Simulation summary

HSE06 run on substitutional Si on the C site near the SiO2/4H-SiC(1-100) interface, 0.2 Å into the amorphous SiO2 from interface 1, at a site bonded to 1 O + 3 Si (remark: one site in one model; shallow levels aren't counted) finished: equilibrium charge state for EF = E_VBM of 4H-SiC = 1 e, lowest-formation-energy charge state at the 4H-SiC conduction band minimum = 0.00 e